Computed values

Formula & Case & Method & Remark & IIR per cell (E ⊥ surface) [km/mol] \\
\hline
SiO2 (amorphous, surface OH: 4.1 nm⁻²) & band of the rock of CH3 bonded to C (mixed with the rock of CH3 bonded to N; the lower in wavenumber of 2 such; one mode per cell) at the reacting site after the step O-H* + (O)2Hf(NEtMe)2* → (O)3Hf(NEtMe)* + HNEtMe (earlier: Hf(NEtMe)4 binds at O-H and loses NEtMe as HNEtMe, then the grafted group loses NEtMe as HNEtMe to another O-H), slab model with a cell area of 1.5 nm² & r²SCAN+rVV10 & not checked against measurements; one small patch, and a learned potential made the glass; the product may have lower forms & 0.9 \\
clean 2×1-reconstructed Si(001) surface & band of the Si-H stretch of SiH bonded to three Si (one mode per cell) at the reacting site after the step SiH4(g) → SiH3* + H* (at neighbouring atoms of two dimers in one row (bare Si and bare Ge)), slab model with a cell area of 2.4 nm² & r²SCAN+rVV10 & not checked against measurements; the product may have lower forms & 11 \\